Crystal  Space group  Case  Functional  Hill shear modulus [GPa]  Young's modulus (Voigt–Reuss–Hill average) [GPa]  Elastic constant C<sub>11</sub> [GPa]  Elastic constant C<sub>12</sub> [GPa]  Elastic constant C<sub>13</sub> [GPa]  Elastic constant C<sub>33</sub> [GPa]
tetragonal Sr<sub>2</sub>ErPt<sub>4</sub>Ga<sub>3</sub>  P-4m2  -  SevenNet-l3i5 (machine-learned potential)  17.75  49.99  107.3  68.87  88.48  135.7
ZrNbSi2Sb2  P4mm  on the lattice of ZrNbSi2As2  PET-OMAD-S (machine-learned potential)  119.9  302.0  308.6  169.5  144.2  350.8